Computed values

compound  symmetry  functional  volume [Å³/atom]
MnCo₁₆Ca₃O₃₂  P1  r²SCAN+U  11
SnY₃C  Pm3̄m  DFT-r2SCAN  23
TmCuAl  P-62m  DFT-r2SCAN  18
ZnCu₂GeTe₃S  Cm  DFT-r2SCAN  25
Ho4CdS2  Cmcm  DFT-r2SCAN  24
HfK₄Te₄  P4₂/nmc  r²SCAN+rVV10  41
Ga₄Ba₅Se₁₀  Fmm2  r²SCAN+rVV10  28
InCd₂CuSe₄  I4̄2m  DFT-r2SCAN  27
GaCuSeS  I2₁2₁2₁  r²SCAN+rVV10  20
InPd₇  Fm3̄m  DFT-r2SCAN  15
RhTi₃N  Cmcm  DFT-r2SCAN  13
2H-LiTaS2  P63/mmc  DFT-r2SCAN  16